When Ba vacancy in Ba2P2S6 [P21/c] (in the growth that favours it most) is calculated with r2SCAN+rVV10 with HSE06 band edges, the charge-state 0 formation energy (E_F at the VB maximum) is 3.38 eV and the charge-state -2 formation energy (E_F at the VB maximum) is 4.31 eV.
We ran r2SCAN with HSE06 band edges on a missing zinc atom (VZn) in Zn2OS [I-42d] (at the allowed chemical potentials that minimize its formation energy) (remark: further charges may be stable) and found that its charge-state +4 formation energy (E_F at the VB maximum) is 0.27 eV, its charge-state +3 formation energy (E_F at the VB maximum) is 1.00 eV, its charge-state +2 formation energy (E_F at the VB maximum) is 1.10 eV, its charge-state +1 formation energy (E_F at the VB maximum) is 2.60 eV, its charge-state 0 formation energy (E_F at the VB maximum) is 2.56 eV and its charge-state -2 formation energy (E_F at the VB maximum) is 5.44 eV.